First-principles data

r²SCAN run on YMgGa4 in No. 187 finished: states at the Fermi level per eV per atom of its element (Y 4d) = 0.42, states at the Fermi level per eV per atom of its element (Ga 4s) = 0.073, states at the Fermi level per eV per atom of its element (Ga 4p) = 0.17
r2SCAN shifted to the HSE06 gap run on CaScAlSiO6 in No. 14 finished: refractive index at long wavelengths = 1.72, electronic permittivity = 2.97, refractive index at 589 nm = 1.74, birefringence at long wavelengths = 0.013, birefringence at 589 nm = 0.013, Abbe number = 60
r2SCAN+rVV10 run on Ra2TeSe2 in No. 139 finished: mean electron effective mass = 0.56 electron masses
r²SCAN run on Pd7AlP2Te2 in No. 139 finished: states at Fermi level with spin-orbit coupling = 0.25 per eV per atom